| Crystal | Space group | System | Functional | Remark | Result |
|---|---|---|---|---|---|
| AgHg$_{2}$InSe$_{4}$ | I$\bar{4}$2m, no. 121 | -3% biaxial strain parallel to (001), zero out-of-plane strain | PBEsol | without LO-TO splitting | top optical phonon 220 cm-1 |
| LaAgSi | I41md | +2.4% biaxial strain in the (001) plane | r2SCAN | - | volume 24.5 Å³/atom |
| TiIrGe | P$\bar{6}$m2, no. 187 | uniaxial strain ε = -1.5% along [0001] | PBEsol | without LO-TO splitting | top optical phonon 265 cm-1 |
| Ta$_{3}$ZrC$_{4}$ | Pmmm, no. 47 | - | PBEsol | - | bulk modulus 316 GPa |